First-principles data

Calculations on randomly placed Al vacancies in CoAl [Pm-3m] (11.8 per 100 lattice sites, or 24% of the Al sites, begun with parallel moments) with PBEsol (remark: not fully relaxed) yield a typical nearest-neighbour Al–Al separation of 2.71 Å, a typical distance d(Al–Co) to the closest Co atom of 2.37 Å and a typical nearest-neighbour Co–Co separation of 2.60 Å.